Within r²SCAN-D4//ωB97X-D3(BJ), the fragmentation of an isolated GeH<sub>3</sub>(SH) molecule into GeH<sub>3</sub>⁻ and SH upon electron attachment (remark: not checked against measurements) is found to have a thermochemical threshold at 0 K of 1.61 eV.
Within B2GP-PLYP-D3(BJ)//ωB97X-D3(BJ), the gas-phase dissociative ionization e⁻ + TaCl3(OEt) → TaCl3⁺ + OEt + 2 e⁻ (remark: not checked against measurements; a structure keeps a stray imaginary mode) is found to have a thermochemical threshold at 0 K of 12.17 eV.
the dissociative attachment of a free electron to GeClI (gas phase, products GeCl⁻ and I) was studied in PBE0-D3(BJ)//ωB97X-D3(BJ) (remark: not checked against measurements), where its thermochemical threshold at 0 K equals 1.50 eV.
Within ωB97M-V//ωB97X-D3(BJ), the gas-phase dissociative electron attachment e⁻ + ZrCp2Cl → ZrCpCl⁻ + Cp (remark: not checked against measurements; a ground state's spin is unsure) is found to have a thermochemical threshold at 0 K of 3.88 eV.
Within PBE0-D3(BJ)//ωB97X-D3(BJ), the dissociative attachment of a free electron to OsO<sub>2</sub>Cl<sub>2</sub> (gas phase, products OsOCl<sub>2</sub>⁻ and O) (remark: not checked against measurements) is found to have a thermochemical threshold at 0 K of 2.30 eV.
Within PBE0-D3(BJ)//ωB97X-D3(BJ), the CrBr<sub>3</sub>⁺ + Br + 2e⁻ channel in electron ionization of gaseous CrBr<sub>4</sub> (remark: not checked against measurements; the double hybrid and the other functionals disagree; a ground state's spin is unsure) is found to have a thermochemical threshold at 0 K of 11.60 eV.
Within PBE0-D3(BJ)//ωB97X-D3(BJ), the gas-phase dissociative electron attachment e⁻ + Hf(NMe2)2(NEtMe) → Hf(NMe2)(NEtMe) + NMe2⁻ (remark: not checked against measurements) is found to have a thermochemical threshold at 0 K of 3.46 eV.
Within PBE0-D3(BJ)//ωB97X-D3(BJ), the gas-phase dissociative ionization e⁻ + SiHMe → SiH + CH3⁺ + 2 e⁻ (remark: not checked against measurements) is found to have a thermochemical threshold at 0 K of 13.04 eV.
Within PBE0-D3(BJ)//ωB97X-D3(BJ), the gas-phase dissociative ionization e⁻ + SiHMe2 → SiHMe + CH3⁺ + 2 e⁻ (remark: not checked against measurements) is found to have a thermochemical threshold at 0 K of 12.88 eV.
the gas-phase dissociative electron attachment e⁻ + Au(C2H4) → Au⁻ + C2H4 was studied in CCSD(T)//ωB97X-D3(BJ) (remark: not checked against measurements), where its thermochemical threshold at 0 K equals -1.77 eV.
the gas-phase dissociative electron attachment e⁻ + HOCO → CO2 + H⁻ (parent molecule: hydroxyformyl radical) was studied in CCSD(T)//ωB97X-D3(BJ) (remark: not checked against measurements), where its thermochemical threshold at 0 K equals -0.77 eV.
the gas-phase ion-pair formation e⁻ + Hf(NH2)(NMe2)2 → Hf(NH2)(NMe2)⁺ + NMe2⁻ + e⁻ was studied in PBE0-D3(BJ)//ωB97X-D3(BJ) (remark: not checked against measurements), where its thermochemical threshold at 0 K equals 9.27 eV.
the CS⁺ + H + 2e⁻ channel in electron ionization of gaseous HCS was studied in ωB97M-V//ωB97X-D3(BJ) (remark: not checked against measurements), where its thermochemical threshold at 0 K equals 13.61 eV.
electron-impact dissociative attachment of CH<sub>2</sub>(SiH<sub>3</sub>)<sub>2</sub> gas forming SiH<sub>3</sub>CH<sub>2</sub>SiH<sub>2</sub> and H⁻ (parent molecule: 1,3-disilapropane) was studied in ωB97M-V//ωB97X-D3(BJ) (remark: not checked against measurements), where its thermochemical threshold at 0 K equals 3.16 eV.
Within PBE0-D3(BJ)//ωB97X-D3(BJ), the gas-phase dissociative electron attachment e⁻ + IrMe(CO) → Ir(CO) + CH3⁻ (remark: not checked against measurements) is found to have a thermochemical threshold at 0 K of 2.45 eV.
the gas-phase dissociative electron attachment e⁻ + ZnMe(OMe) → Zn(OMe)⁻ + CH3 was studied in ωB97M-V//ωB97X-D3(BJ) (remark: not checked against measurements), where its thermochemical threshold at 0 K equals 1.56 eV.